- Al3Cu2 (P-3m1), vanadium incorporated on the aluminum sublattice (11-fold site), 1 in 18: SevenNet-0 (machine-learned potential) substitution energy 0.33 eV
- HgS4Te2Zn5 (R3), chlorine incorporated on the sulfur sublattice (Cl_S) (site 1 of 2), 1 in 8: DFT (PBEsol) substitution energy 0.53 eV
- Nb7Au (P4/mmm), Ti substituting for Nb (site 3 of 3), 1 in 28: r2SCAN meta-GGA substitution energy -0.23 eV
- KAgCdSe2 (P-1), Cu substituting for Ag (site 2 of 2), 1 in 6: r2SCAN meta-GGA (remark: doubtful: it includes the strain energy of another functional's geometry) substitution energy -0.07 eV
- InN8Sc3Y4 (Imm2), hafnium incorporated on the yttrium sublattice (Hf_Y) (site 4 of 4), 1 in 8: HSE06 hybrid DFT (remark: doubtful) substitution energy -0.34 eV
- ZrFeNi4 (F-43m), Cu substituting for Ni, 1 in 16: SevenNet-0 (machine-learned potential) substitution energy 0.37 eV
- AgIn5 (I4/mcm), tin incorporated on the indium sublattice (Sn_In) (9-fold site), 1 in 20: r²SCAN+SOC (remark: doubtful: it includes the strain energy of another functional's geometry) substitution energy 0.36 eV
- ReAgF6 (R-3), Mn substituting for Re, 1 in 4: r2SCAN meta-GGA substitution energy -1.42 eV
- BaPd2Sb2 (P4/nmm), lead incorporated on the antimony sublattice (Pb_Sb) (4-fold site), 1 in 12: optB88-vdW (remark: doubtful: it includes the strain energy of another functional's geometry) substitution energy 0.40 eV
- In3Ga5P2As6 (P1), Be substituting for Ga (site 1 of 5), 1 in 10: r²SCAN+rVV10 substitution energy 0.77 eV
- C3N2Zr8 (C2/m), phosphorus incorporated on the carbon sublattice (P_C) (site 2 of 2), 1 in 6: HSE06 hybrid DFT substitution energy 0.78 eV
- Al2MnPt3 (P4/mmm), gallium incorporated on the platinum sublattice (Ga_Pt) (next to 8 Al and 4 Pt), 1 in 12: DFT (PBEsol) substitution energy 2.11 eV
- AgAlScZn (F-43m), tin incorporated on the aluminum sublattice (Sn_Al), 1 in 8: PET-OMat-S (machine-learned potential) substitution energy 0.48 eV
- Hf2NbCN2 (I4mm), Ti substituting for Hf (next to 4 C and 2 N), 1 in 10: PET-OMat-S (machine-learned potential) substitution energy 0.13 eV
- cubic BaSi2, sodium incorporated on the silicon sublattice (Na_Si), 1 in 16: r2SCAN meta-GGA (remark: doubtful) substitution energy 1.00 eV
- Al4Ga2N3P3 (P3m1), indium incorporated on the gallium sublattice (In_Ga) (4-fold site), 1 in 8: DFT-LDA (remark: doubtful: it includes the strain energy of another functional's geometry) substitution energy 1.06 eV
- In3S4 (I4_1/amd), magnesium incorporated on the indium sublattice (Mg_In) (6-fold site), 1 in 12: N12 (remark: doubtful: it includes the strain energy of another functional's geometry) substitution energy -2.30 eV
- phenacite-type Ge3N4, copper incorporated on the germanium sublattice (Cu_Ge), 1 in 18: HSE06 hybrid DFT substitution energy 5.62 eV
- TiCoNi2Al4 (P4/mmm), Nb substituting for Ti, 1 in 4: PET-MAD-S 1.6 (machine-learned potential) substitution energy 0.47 eV
- Au5Cu (P-62m), zinc incorporated on the gold sublattice (Zn_Au) (next to 9 Au and 3 Cu), 1 in 30: MACE-MPA-0 (machine-learned potential) substitution energy -0.44 eV
- pyrite-type O2Ru, platinum incorporated on the ruthenium sublattice (Pt_Ru), 1 in 8: DFT (PBEsol) substitution energy 1.48 eV
- Co7Ge3Si (P3m1), iron incorporated on the cobalt sublattice (Fe_Co) (next to 6 Co, 2 Ge and 3 Si), 1 in 21: r²SCAN+rVV10 (remark: doubtful: it includes the strain energy of another functional's geometry) substitution energy 0.05 eV
- As2BaRuTa (I-4m2), silicon incorporated on the arsenic sublattice (Si_As), 1 in 10: r²SCAN+SOC (remark: doubtful: it includes the strain energy of another functional's geometry) substitution energy 0.82 eV
- GaIn6Sb7 (C2/m), mercury incorporated on the indium sublattice (Hg_In) (site 1 of 3), 1 in 18: PET-MAD-S 1.6 (machine-learned potential) substitution energy 0.51 eV